Computed values

Q: What does HISS+SOC give for Zr at the Ti position (ZrTi) (site 2 of 2) in Ti<sub>3</sub>C<sub>2</sub>N (C2/m) (1-in-15 replacement)?
A: The electronic density of states near the Fermi level (within about 0.4 eV) is 0.184 states/eV per atom.

Task: estimate the MACE-MPA-0 (machine-learned potential) result for the neutral Pt vacancy (VPt) (8-fold site) in intermetallic YPt<sub>3</sub>Ga<sub>4</sub> (P4/mmm) (relative to the pure elements, supercell of 32 atoms).
Answer: E<sub>form</sub> 2.08 eV